First-principles data

## ScInN2 (space group P4/mmm)
GGA-PBEsol results
bulk modulus: 189 GPa

## rhombohedral InAlO3 (space group R32, #155), (11-20) plane strained biaxially by -0.8%
HSE06@PBE results
calculated smallest direct gap: 4.555 eV

## monoclinic CoPdNi2Ge4 (space group Pm, #6), under biaxial strain of -3.6% in the (001) plane, other dimensions fixed
GGA-PBEsol results
density of states within about 0.2 eV of the Fermi level: 0.300 states/eV per atom
energy relative to the unstrained cell: 46.29 meV/atom
mean in-plane stress, positive in tension: -16.33 GPa

## trigonal Mg3P2 (space group P-3m1, #164)
WC results
calculated band gap: 1.14 eV
observed: Mg3P2 (Ia-3): band gap 1.6 eV (approximate value)

## triclinic ordered Cs0.5Rb0.5LuSe2 (space group P1, #1)
GGA-PBE results
energy of formation: -1.69 eV per atom

## rock-salt PbSe (space group Fm-3m, #225)
GGA-PBEsol results
remark: doubtful: the gap is so narrow that the bands may be crossed or inverted
calculated smallest direct gap: 0.107 eV
observed: smallest direct gap 0.29 eV (rocksalt, 300 K)

## trigonal Ga6P5As (space group P3m1, #156), [0001], [1-100] shear strain component = +4.5%
GGA-PBEsol results
remark: without LO-TO splitting
top optical phonon: 380 cm⁻¹

## Fe2Co3Ni2 (space group I4mm)
PET-OMat-S (machine-learned potential) results
lowest optical phonon at the zone centre (negative if imaginary): 79.11 cm⁻¹

## tetragonal GeSi2 (space group I-4m2, #119), under biaxial strain of +1% in the (001) plane, other dimensions fixed
GFN1-xTB (tight binding) results
energy relative to the unstrained cell: 2.476 meV/atom
mean in-plane stress, positive in tension: 1.686 GPa

## trigonal ordered Ga0.5Al0.5P0.875As0.125 (space group P3m1, #156), under uniaxial strain of +1% in the [0001] direction
PBE+D3 results
mean electron mass: 0.31 electron masses

## tetragonal InNbO4 (space group P-4m2, #115), 2 GPa
GGA-PBE results
hole mass (harmonic mean over directions): 1.550 m_e

## CuAu-ordered In0.5Ga0.5Sb, under uniaxial strain of +1.2% in the [100] direction
GGA-PBE results
energy relative to the unstrained cell: 0.835 meV/atom
uniaxial stress, positive in tension: 0.684 GPa